MgZn2SbAs [C2/m] by PBEsol (remark: doubtful: the cell and its end members may not have kept one structure) => energy of mixing from MgZn2As2 and MgZn2Sb2 in the P-3m1 structure 24.98 meV/atom